According to r²SCAN, AlCd₈ (I4/mmm) has a minimum optical phonon frequency ω_min at the Γ point (imaginary modes negative) of 45.03 cm^-1.
At the MACE-MPA-0 (machine-learned potential) level, KLaHf2O6 (Amm2) shows a minimum optical phonon frequency ω_min at the Γ point (imaginary modes negative) of -30.77 cm^-1.
According to rVV10, C10H6Br6N2O2 (P-1) has a minimum optical phonon frequency ω_min at the Γ point (imaginary modes negative) of 26.87 cm^-1.
According to PET-MAD-S 1.6+D3(BJ) (machine-learned potential), Cd₆MgTe₇ (R3m) has a minimum optical phonon frequency ω_min at the Γ point (imaginary modes negative) of 14.59 cm^-1.